a hydrogen-like model (on r²SCAN's band mass) run on Sr3SnTe4 in R-3m, Na substituting for Sr (remark: a hydrogen-like estimate) finished: energy of the defect's acceptor level (E_VBM = 0) = 0.02 eV, deepest defect level measured from the nearest band edge = 0.02 eV
r²SCAN+rVV10, against HSE06's band edges run on Sn3Ge5O12 in R-3, N on O's site finished: energy of the defect's acceptor level (E_VBM = 0) = 0.90 eV, deepest-level depth for N = 0.90 eV
r²SCAN, against HSE06's band edges run on LiCuI2 in I-42d, Te substituting for I finished: energy of the defect's acceptor level (E_VBM = 0) = 1.40 eV, deepest defect level measured from the nearest band edge = 1.40 eV, acceptor PL peak energy = 2.14 eV, classical barrier for nonradiative carrier capture = 6.24 eV
r²SCAN, against HSE06's band edges run on Ge2SiN4 in R-3, Al on Si's site finished: energy of the defect's acceptor level (E_VBM = 0) = 0.99 eV, deepest defect level measured from the nearest band edge = 0.99 eV, acceptor PL peak energy = 2.80 eV, classical barrier for nonradiative carrier capture = 2.62 eV
r²SCAN, against HSE06's band edges run on In3AlSeS5 in P31, Zn on Al's site finished: energy of the defect's acceptor level (E_VBM = 0) = 0.98 eV, deepest defect level measured from the nearest band edge = 0.98 eV
r²SCAN, against HSE06's band edges run on Al2Si2O7 in P-31m, F in an interstitial position finished: energy of the defect's acceptor level (E_VBM = 0) = 3.50 eV, deepest defect level measured from the nearest band edge = 3.50 eV
r²SCAN, against HSE06's band edges run on Li3Ba3CuZnGe2SiS12 in P1, P on S's site finished: energy of the defect's acceptor level (E_VBM = 0) = 1.35 eV, deepest defect level measured from the nearest band edge = 1.35 eV, classical barrier for nonradiative carrier capture = 1.88 eV
r²SCAN, against HSE06's band edges run on Mg2CdS3 in Cmc21, Na substituting for Mg finished: energy of the defect's acceptor level (E_VBM = 0) = 1.07 eV, deepest defect level measured from the nearest band edge = 1.07 eV, defect PL peak position = 2.10 eV, classical barrier for nonradiative carrier capture = 2.12 eV
r²SCAN+rVV10, against HSE06's band edges run on Be2SiS2Cl4 in Ibam, Al substituting for Si (remark: relaxed again to a volume 9% smaller than its try's) finished: energy of the defect's acceptor level (E_VBM = 0) = 1.45 eV, deepest defect level measured from the nearest band edge = 1.45 eV, acceptor PL peak energy = 2.64 eV, classical barrier for nonradiative carrier capture = 3.16 eV
a hydrogen-like model (on r²SCAN+rVV10's band mass) run on CuAlS2 in Pna21, Be substituting for Al (remark: a hydrogen-like estimate) finished: energy of the defect's acceptor level (E_VBM = 0) = 0.23 eV, deepest defect level measured from the nearest band edge = 0.23 eV
r²SCAN, against HSE06's band edges run on chalcopyrite MgSiP2, Li substituting for Mg finished: energy of the defect's acceptor level (E_VBM = 0) = 0.39 eV, deepest defect level measured from the nearest band edge = 0.39 eV, acceptor PL peak energy = 1.35 eV
r²SCAN, against HSE06's band edges run on AgCu3I4 in Pmn21, H in an interstitial position finished: energy of the defect's acceptor level (E_VBM = 0) = 1.11 eV, deepest defect level measured from the nearest band edge = 1.11 eV, formation energy of H_i⁺ at the VBM = 1.52 eV